Calculated properties

crystal & symmetry & case & functional & remark & result \\
\hline
CaAg₂Al & P6₃/mmc, hexagonal & - & PBEsol+D3(BJ) & - & electronic density of states near the Fermi level (within about 0.2 eV) 0.401 states/eV per atom \\
SrPd₂In & Pmmn, orthorhombic & - & DFT (PBEsol) & - & calculated band-gap energy 0.00 eV \\
BAl₂N₂As & P3m1, trigonal & - & DFT (PBEsol) & - & softest optical mode frequency at q = 0 (negative if unstable) 69.24 cm^-1 \\
In₂AgAu₃Sn₃ & P3m1, trigonal & +4.5% shear strain between [11-20] and [0001] & hybrid DFT (HSE06) & doubtful & electronic density of states near the Fermi level (within about 0.2 eV) 0.268 states/eV per atom \\